a-InZnO (In:Zn = 1:2), Zn atom (bonded to 5 O; to 4 O without the defect; 3.44 Å from the defect) at an O vacancy (charge +2; the missing O was bonded to 2 In and 2 Zn; nearest metals Zn at 2.2 Å, In at 2.5 Å, Zn at 2.6 Å, In at 2.6 Å and Zn at 3.3 Å); DFT (r2SCAN) (remark: not checked against measurements; a learned potential made the glass; without the cell's charged background, about 0.2 eV higher per unit of positive charge; with the core hole its sign may differ); Zn 1s BE shift (initial state only) vs. mean Zn BE of the defect-free film -0.25 eV; Zn 1s binding energy shift in the initial-state approximation, relative to the same atom without the defect -0.03 eV
amorphous In-Zn oxide (In:Zn = 1:5), Zn atom (neighbours O at 1.93, 1.94 and 2.02 Å; H at 1.71 Å; nearest metal Zn at 2.73 Å; 1.71 Å from the defect) at an O vacancy holding one H (charge +1; as H on metal; the missing O was bonded to 4 Zn; nearest metals Zn at 1.9 Å, Zn at 2.0 Å, Zn at 2.1 Å, Zn at 2.1 Å and Zn at 3.5 Å); DFT (r2SCAN) (remark: not checked against measurements; a learned potential made the glass; without the cell's charged background, about 0.2 eV higher per unit of positive charge; with the core hole its sign may differ); Zn 1s BE shift (initial state only) vs. mean Zn BE of the defect-free film 0.55 eV; Zn 1s binding energy shift in the initial-state approximation, relative to the same atom without the defect 0.89 eV
amorphous InGaZnO_x (In/Ga/Zn molar ratio 5/1/6), Zn atom (with a share of the trapped electrons; neighbours O at 2.00, 2.24 and 2.26 Å; H at 1.67 Å; nearest metal Zn at 2.46 Å; 1.67 Å from the defect) at an O vacancy with one H 2.7 Å away (charge -1; as H on metal; the missing O was bonded to 1 In and 3 Zn; the metals nearest to the vacant site are Zn at 1.6 Å, Zn at 1.8 Å, In at 2.0 Å, Zn at 2.2 Å and Zn at 3.1 Å); DFT (r2SCAN) (remark: not checked against measurements; a learned potential made the glass; it may ionize in a larger cell; metals trap two of the electrons, and in HSE06 such forms are almost never as stable as charge +1; without the cell's charged background, about 0.2 eV higher per unit of positive charge; with the core hole its sign may differ); Zn 1s BE shift (initial state only) vs. mean Zn BE of the defect-free film 0.70 eV; Zn 1s binding energy shift in the initial-state approximation, relative to the same atom without the defect 1.04 eV
a-GaZnO (Ga:Zn = 1:2), Zn atom (bonded to 5 O; to 4 O without the defect; 3.50 Å from the defect) at an O vacancy holding one H (charge -1; as H on metal; the missing O was bonded to 1 Ga and 3 Zn; nearest metals Ga at 1.8 Å, Zn at 2.1 Å, Zn at 2.2 Å, Zn at 2.8 Å and Zn at 3.2 Å); DFT (r2SCAN) (remark: not checked against measurements; a learned potential made the glass; metals trap two of the electrons, and in HSE06 such forms are almost never as stable as charge +1; without the cell's charged background, about 0.2 eV higher per unit of positive charge; with the core hole its sign may differ); Zn 1s BE shift (initial state only) vs. mean Zn BE of the defect-free film -0.10 eV; Zn 1s binding energy shift in the initial-state approximation, relative to the same atom without the defect -0.14 eV
amorphous In-Zn oxide (In:Zn = 1:1), Zn atom (bonded to 4 O; 2.33 Å from the defect) at interstitial H (charge -1; as a hydroxyl; nearest metals In at 2.2 Å, Zn at 2.3 Å, Zn at 2.3 Å, Zn at 2.5 Å and Zn at 2.8 Å); DFT (r2SCAN) (remark: not checked against measurements; a learned potential made the glass; it may ionize in a larger cell; metals trap two of the electrons, and in HSE06 such forms are almost never as stable as charge +1; without the cell's charged background, about 0.2 eV higher per unit of positive charge; with the core hole its sign may differ); Zn 1s BE shift (initial state only) vs. mean Zn BE of the defect-free film 0.31 eV; Zn 1s binding energy shift in the initial-state approximation, relative to the same atom without the defect -0.09 eV
a-GaZnO (Ga:Zn = 1:5), Zn atom (bonded to 4 O; 3.75 Å from the defect) at interstitial H (charge +1; as a hydroxyl; nearest metals Zn at 2.3 Å, Zn at 2.3 Å, Zn at 2.4 Å, Zn at 2.6 Å and Zn at 2.9 Å); DFT (r2SCAN) (remark: not checked against measurements; a learned potential made the glass; without the cell's charged background, about 0.2 eV higher per unit of positive charge; with the core hole its sign may differ); Zn 1s BE shift (initial state only) vs. mean Zn BE of the defect-free film 0.34 eV; Zn 1s binding energy shift in the initial-state approximation, relative to the same atom without the defect 0.04 eV
amorphous InGaZnO_x (In/Ga/Zn molar ratio 2/1/1), Zn atom (bonded to 4 O; 2.68 Å from the defect) at interstitial H (charge -1; as H on metal; nearest metals In at 1.8 Å, In at 1.9 Å, Zn at 2.7 Å, Zn at 3.0 Å and In at 3.2 Å); DFT (r2SCAN) (remark: not checked against measurements; a learned potential made the glass; usually not the lowest form at this charge; without the cell's charged background, about 0.2 eV higher per unit of positive charge; with the core hole its sign may differ); Zn 1s BE shift (initial state only) vs. mean Zn BE of the defect-free film -0.31 eV; Zn 1s binding energy shift in the initial-state approximation, relative to the same atom without the defect -0.06 eV
a-InZnO (In:Zn = 1:3), Zn atom (bonded to 3 O and 1 H; to 3 O without the defect; 1.66 Å from the defect) at interstitial H (charge -1; as H on metal; nearest metals Zn at 1.6 Å, Zn at 1.7 Å, Zn at 2.0 Å, Zn at 2.6 Å and Zn at 3.4 Å); DFT (r2SCAN) (remark: not checked against measurements; a learned potential made the glass; usually not the lowest form at this charge; without the cell's charged background, about 0.2 eV higher per unit of positive charge; with the core hole its sign may differ); Zn 1s BE shift (initial state only) vs. mean Zn BE of the defect-free film -0.14 eV; Zn 1s binding energy shift in the initial-state approximation, relative to the same atom without the defect -0.41 eV
amorphous InGaZnO_x (In/Ga/Zn molar ratio 1/3/6), Zn atom (bonded to 4 O; 3.79 Å from the defect) at an O vacancy holding two H (charge +2; as one H on metal and a hydroxyl; the missing O was bonded to 1 Ga and 3 Zn; nearest metals Ga at 1.6 Å, Zn at 2.1 Å, Zn at 2.1 Å, Zn at 2.6 Å and In at 3.4 Å); DFT (r2SCAN) (remark: not checked against measurements; a learned potential made the glass; without the cell's charged background, about 0.2 eV higher per unit of positive charge; with the core hole its sign may differ); Zn 1s BE shift (initial state only) vs. mean Zn BE of the defect-free film -0.02 eV; Zn 1s binding energy shift in the initial-state approximation, relative to the same atom without the defect -0.03 eV
amorphous InGaZnO_x (In/Ga/Zn molar ratio 1/1/4), Zn atom (bonded to 4 O; 3.39 Å from the defect) at an O vacancy (charge +2; the missing O was bonded to 1 Ga and 2 Zn; nearest metals Zn at 2.1 Å, Zn at 2.3 Å, Ga at 2.9 Å, Zn at 3.1 Å and Zn at 3.2 Å); DFT (r2SCAN) (remark: not checked against measurements; a learned potential made the glass; without the cell's charged background, about 0.2 eV higher per unit of positive charge; with the core hole its sign may differ); Zn 1s BE shift (initial state only) vs. mean Zn BE of the defect-free film 0.16 eV; Zn 1s binding energy shift in the initial-state approximation, relative to the same atom without the defect 0.19 eV